Calculated properties

PBEsol gives the Σ17 (530)[001] symmetric tilt grain boundary in fcc Rh (remark: the same calculation in r2SCAN missed its lab check) a grain boundary energy per unit area of 1.754 J/m^2.
harmonic transition-state theory on RPBE//rev-vdW-DF2 predicts that the reaction TiBr* + H* → Ti* + HBr* on Si-terminated C49-TiSi2(021) (axes a < c < b) (remark: only an estimate, as no saddle converged) has a log10 of the forward rate coefficient in s⁻¹ per surface site at 200 °C, for unit coverages of the reactants of -10.7, a log10 of the forward rate coefficient in s⁻¹ per surface site at 300 °C, for unit coverages of the reactants of -6.5, a log10 of the forward rate coefficient in s⁻¹ per surface site at 400 °C, for unit coverages of the reactants of -3.5 and a base-10 logarithm of the per-site reverse rate constant in s⁻¹ at 300 °C and unit coverages of 12.5.